## hexagonal Rb₂ThF₆ (rubidium thorium fluoride) [P6̄2m, hexagonal], with the lattice vectors of K₂ThF₆
GGA-PBEsol results
ε(0): 7.3

## ZnBi₂S₄ (zinc bismuth sulfide), free-standing 2D crystal
GGA-PBEsol results
ionization potential (IP): 6.02 eV